With r2SCAN meta-GGA, we obtain for Ag2 Ge1 S4 Sb1 (space group Pmn2₁, no. 31) a lattice constant a of 9.751 Å, a lattice constant b of 6.201 Å, a lattice constant c of 5.973 Å, a density of 4.951 g/cm³, a mean distance to the nearest neighbour of 2.431 Å and a shortest distance between two atoms of 2.354 Å.
Calculations on tin on the phosphorus site (Sn_{P}) in copper selenophosphate (Cu₃PSe₄) (space group I-42m, no. 121) (1 out of 5) with r2SCAN meta-GGA yield a lattice constant a of 5.519 Å, a lattice constant c of 10.94 Å, a mean distance from the doped site to its 4 nearest neighbours of 2.556 Å and a change in volume per atom of 1.873 %.
Calculations on lead on the bismuth site (Pb_{Bi}) in As2 Bi1 Sc4 (space group P2₁/m, no. 11) (1 out of 4) with r2SCAN meta-GGA yield a lattice constant a of 3.968 Å, a lattice constant b of 12.93 Å, a lattice constant c of 6.608 Å, a mean distance from the doped site to its 6 nearest neighbours of 3.017 Å and a change in volume per atom of -0.106 %.
With r2SCAN meta-GGA, we obtain for Si substituting for Al (site 3 of 6) in GaAl3N3P (space group Cm) (1 in 12) a lattice constant a of 22.02 Å, a lattice constant b of 3.317 Å, a lattice constant c of 5.709 Å, a mean distance from the doped site to its 3 nearest neighbours of 1.805 Å and a change in volume per atom of -0.252 %.
With r2SCAN meta-GGA, we obtain for chlorine on the selenium site (Cl_{Se}) (next to 4 Zn) in Cd1 Se2 Te2 Zn3 (space group Pmm2, no. 25) (1 out of 8) a lattice constant a of 4.261 Å, a lattice constant b of 4.287 Å, a lattice constant c of 12.02 Å, a mean distance from the doped site to its 4 nearest neighbours of 2.673 Å and a change in volume per atom of 1.451 %.
With HSE06 hybrid DFT, we obtain for lutetium on the tantalum site (Lu_{Ta}) in wolframite-type gallium tantalate (1 out of 8) a lattice constant a of 4.615 Å, a lattice constant b of 5.596 Å, a lattice constant c of 5.021 Å, a mean distance from the doped site to its 6 nearest neighbours of 2.180 Å and a change in volume per atom of 1.974 %.
Experimentally, LaPO4 (P6222) has a = 7.1, c = 6.48 Å (hexagonal). With HSE06 hybrid DFT, we obtain for rhabdophane-type lanthanum phosphate a lattice constant a of 7.229 Å and a lattice constant c of 6.452 Å.
With r2SCAN meta-GGA, we obtain for platinum on the silver site (Pt_{Ag}) in Ag1 F6 I1 (space group Fm-3m, no. 225) (1 out of 4) a lattice constant a of 8.766 Å.